Calculated properties

B2GP-PLYP-D3(BJ)//ωB97X-D3(BJ) predicts that the gas-phase dissociative ionization e⁻ + CF3OCF3 → CF3OCF2 + F⁺ + 2 e⁻ (parent molecule: bis(trifluoromethyl) ether) (remark: this method's mean absolute error is over its lab check's limit) has a thermochemical threshold energy at 0 K of 22.63 eV. PBEsol predicts that wurtzite GaN alloyed with Mg and Ti at 16.7% and 16.7% of the cation sites, respectively (unstressed, one Ga32Mg8Ti8N48 SQS, +P to −P along the lowest unconstrained path located, 48 f.u. switched) (remark: not checked against measurements) has a switching barrier of 87.0 meV per formula unit. ωB97M-V//ωB97X-D3(BJ) gives gaseous GeH2I2 (name: diiodogermane) a I 5p share of the extra electron's orbital in the relaxed anion of 45 %, a Ge 4p share of the extra electron's orbital in the relaxed anion of 29 %, a Ge 4s share of the extra electron's orbital in the relaxed anion of 18 %, a H 1s share of the extra electron's orbital in the relaxed anion of 4 % and a root-mean-square radius of the extra electron's orbital in the relaxed anion of 2.6 Å. r²SCAN+rVV10 predicts that one copper atom on an unsupported 1H-MoS2 monolayer with two neighbouring columns of sulfur removed (at the saddle point for penetration through the sheet) has a distance from the sheet's mid-plane of 0.00 Å, a Bader charge of Cu of 0.06 e, a Hirshfeld moment of Cu of 0.09 μB, a net spin moment of 1 μB, a shortest Cu-Mo distance of 2.26 Å and a shortest Cu-S distance of 2.43 Å. PBEsol gives Sn substitutional for Al at the θ-CuAl2 (211) twin boundary (0.74 nm² per solute atom) (remark: not checked against measurements) a Rice-Wang change in the work of separation per solute atom (negative if embrittling) (solute left where the cleavage finds it) of -0.30 eV. HSE06 on r²SCAN geometries predicts that an In atom (neighbours O at 2.12, 2.13, 2.15, 2.16 and 2.20 Å; nearest metal Zn at 3.05 Å; 2.19 Å from the defect) at an O vacancy (charge +2; the missing O was bonded to 1 In, 1 Ga and 2 Zn; nearest metals In at 2.2 Å, Zn at 2.6 Å, Zn at 2.8 Å, Ga at 2.9 Å and Zn at 3.0 Å) in amorphous In-Ga-Zn oxide (In:Ga:Zn = 5:1:6) (remark: such values missed their lab check, which had only other elements; a learned potential made the glass; the structure isn't a minimum in HSE06) has a quadrupole coupling C_Q of ¹¹⁵In of 259 MHz and a field-gradient asymmetry η of 0.29. HSE06-D3//r²SCAN+rVV10 predicts that ClF3 on an a-Al2O3 slab with a surface density of 7.2 F per nm² (undissociated, 0.90 molecules/nm²) (remark: not checked against measurements; partly dissociated, with a bond stretched by over 18%; one small patch, and a learned potential made the glass; the surface is metastable, as it has a lower form; a bond of the surface opens) has an adsorption energy (negative if bound) of -1.31 eV. transition-state theory on r²SCAN+rVV10 with rev-vdW-DF2's prefactor predicts that a single Ag adatom on bare β-Mo2N(001) (remark: this method missed its lab check on barriers; the slab's magnetism may be an artefact) has a rate per path of hopping in the easiest direction (25 °C) of 0.30 s⁻¹, a rate per path of hopping in the easiest direction (100 °C) of 140 s⁻¹, a rate per path of hopping in the easiest direction (250 °C) of 150000 s⁻¹ and a rate per path of hopping in the easiest direction (400 °C) of 7.6e+06 s⁻¹. HSE06 gives the boron-fluorine pair (B_C–F_i) in 4H-silicon carbide (4H polytype, charge +1, spin 1/2, on the quasi-cubic site of C, about Cs symmetry, nucleus: Si with 1 F at 1.68 Å and 3 C at 1.82 to 1.84 Å, 2.96 Å from the atom with the most spin) a net spin on the atom (in its Voronoi cell) of 0.004 electrons, a net s spin on the atom (in its PAW sphere) of 0.001 electrons, a net p spin on the atom (in its PAW sphere) of 0.003 electrons and a net d spin on the atom (in its PAW sphere) of 0.001 electrons. r2SCAN predicts that an Al atom (bonded to 4 O at 1.76 to 1.79 Å; 5.3 Å into the amorphous Al2O3 from the electrode's outer plane) in a stack of amorphous Al2O3 layer contacted on both sides by W(110) (remark: one small model of the interface; the stack has a lower, rebuilt form) has a Bader charge of Al (ground state) of 2.58 e and a gain of electrons on the atom with a core hole (in the bands within about 1 eV of the Fermi level) of 0.01. transition-state theory on r²SCAN+rVV10 gives the reaction WF6 → WF5* + F* on bare Mo(110) surface (10 Pa gas pressure, 1.12 nm² cell) (remark: this method missed its lab check on sticking probabilities; a higher saddle may lie on the way; a lower path may exist; the adsorbed molecule has a nearly broken bond; the product can fall back, so it assumes a further step that takes 1 s) a log10 of the net rate per site in s⁻¹, ignoring competing reactions (150 °C) of 2.5, a log10 of the net rate per site in s⁻¹, ignoring competing reactions (250 °C) of 2.1, a log10 of the net rate per site in s⁻¹, ignoring competing reactions (350 °C) of 1.8 and a log10 of the net rate per site in s⁻¹, ignoring competing reactions (450 °C) of 1.5. PBE0-D3(BJ)//ωB97X-D3(BJ) gives the gas-phase dissociative ionization e⁻ + ZnCl(OMe) → ZnCl⁺ + OCH3 + 2 e⁻ (remark: not checked against measurements) a thermochemical threshold energy at 0 K of 12.22 eV.